Calculated properties

YV2Fe5Co5 in Imm2 by DFT (r2SCAN) -> plasma frequency 2.41 eV, rms Fermi velocity 1.93 ×10⁵ m/s, resistivity times mean free path 20.8 ×10⁻¹⁶ Ω m², lowest plasma frequency 2.29 eV, highest plasma frequency 2.55 eV, resistivity times mean free path along best axis 20.3 ×10⁻¹⁶ Ω m²
Ba2YPd4Sn3 in P-4m2 by DFT (r2SCAN) -> plasma frequency 3.14 eV, rms Fermi velocity 4.33 ×10⁵ m/s, resistivity times mean free path 22.7 ×10⁻¹⁶ Ω m², lowest plasma frequency 1.66 eV, highest plasma frequency 3.67 eV, resistivity times mean free path along best axis 16.7 ×10⁻¹⁶ Ω m²
Hf3ZnGa3 in C2/m by DFT (r2SCAN) -> plasma frequency 2.97 eV, rms Fermi velocity 3.88 ×10⁵ m/s, resistivity times mean free path 23.3 ×10⁻¹⁶ Ω m², lowest plasma frequency 2.47 eV, highest plasma frequency 3.58 eV, resistivity times mean free path along best axis 16.1 ×10⁻¹⁶ Ω m²
Sc2MgRh4Ga in R-3m by DFT (r2SCAN) -> plasma frequency 4.33 eV, rms Fermi velocity 5.61 ×10⁵ m/s, resistivity times mean free path 15.7 ×10⁻¹⁶ Ω m², lowest plasma frequency 4.31 eV, highest plasma frequency 4.33 eV, resistivity times mean free path along best axis 15.5 ×10⁻¹⁶ Ω m²
Pd5CuZn2 in Pbam by DFT (r2SCAN) -> plasma frequency 4.04 eV, rms Fermi velocity 4.76 ×10⁵ m/s, resistivity times mean free path 16.0 ×10⁻¹⁶ Ω m², lowest plasma frequency 3.29 eV, highest plasma frequency 4.44 eV, resistivity times mean free path along best axis 13.7 ×10⁻¹⁶ Ω m²
LaY2Sb in Cmcm by r2SCAN+rVV10 -> plasma frequency 1.97 eV, rms Fermi velocity 2.66 ×10⁵ m/s, resistivity times mean free path 37.1 ×10⁻¹⁶ Ω m², lowest plasma frequency 1.28 eV, highest plasma frequency 2.62 eV, resistivity times mean free path along best axis 22.6 ×10⁻¹⁶ Ω m²
CaMg7Al5 in Imm2 by DFT (r2SCAN) -> plasma frequency 5.04 eV, rms Fermi velocity 7.32 ×10⁵ m/s, resistivity times mean free path 15.1 ×10⁻¹⁶ Ω m², lowest plasma frequency 4.24 eV, highest plasma frequency 5.84 eV, resistivity times mean free path along best axis 12.0 ×10⁻¹⁶ Ω m²
Y2NiPtSi4 in Amm2 by DFT (r2SCAN) -> plasma frequency 4.54 eV, rms Fermi velocity 6.27 ×10⁵ m/s, resistivity times mean free path 16.2 ×10⁻¹⁶ Ω m², lowest plasma frequency 3.55 eV, highest plasma frequency 5.13 eV, resistivity times mean free path along best axis 12.5 ×10⁻¹⁶ Ω m²
Ni12GeB5 in Immm by DFT (r2SCAN) -> plasma frequency 2.76 eV, rms Fermi velocity 2.28 ×10⁵ m/s, resistivity times mean free path 16.0 ×10⁻¹⁶ Ω m², lowest plasma frequency 2.53 eV, highest plasma frequency 3.12 eV, resistivity times mean free path along best axis 12.7 ×10⁻¹⁶ Ω m²
Y5IrPd2 in Pbam by DFT (r2SCAN) -> plasma frequency 2.56 eV, rms Fermi velocity 2.94 ×10⁵ m/s, resistivity times mean free path 24.1 ×10⁻¹⁶ Ω m², lowest plasma frequency 1.92 eV, highest plasma frequency 3.32 eV, resistivity times mean free path along best axis 15.1 ×10⁻¹⁶ Ω m²
Ta2W5Mo in Pbam by DFT (r2SCAN) -> plasma frequency 6.10 eV, rms Fermi velocity 8.09 ×10⁵ m/s, resistivity times mean free path 11.9 ×10⁻¹⁶ Ω m², lowest plasma frequency 5.59 eV, highest plasma frequency 6.40 eV, resistivity times mean free path along best axis 10.8 ×10⁻¹⁶ Ω m²
MgZr7 in Fm-3m by DFT (r2SCAN) -> plasma frequency 3.84 eV, rms Fermi velocity 2.77 ×10⁵ m/s, resistivity times mean free path 10.2 ×10⁻¹⁶ Ω m²